Calculated properties

PBEsol predicts that antisite disorder in Mo3Al [Pm-3n] (long-range order parameter 0.75, where 1 is ordered and 0 random) has a N(EF) of 0.57 states/(eV atom) and an excess energy per atom over the defect-free crystal of 0.108 eV per atom.